First-principles data

RhPd, (0001) film, about 9 Å thick ({0001} on the underlying hexagonal axes), with Ni for the outermost Pd | PBEsol+SOC | density of states within about 0.2 eV of the Fermi energy: 2.144 states/eV per atom | max. atomic spin moment ms: 0.625 μB | largest absolute orbital contribution to an atom's magnetic moment: 0.066 μB
Sn2As2Se5 (space group P-3m1), Al substituting for Sn, 1 in 8 | DFT (LDA) | theoretical widest gap in the density of states around EF: 0.283 eV | theoretical E_LUMO − E_HOMO: 0.000 eV
SrPtGa (space group P-6m2) | DFT-PBEsol | density of states within about 0.4 eV of the Fermi energy: 0.612 states/eV per atom
Ir1 O4 Pt1 Ra1 Se2 (space group C2) | DFT-r2SCAN | theoretical energy band gap: 0.0 eV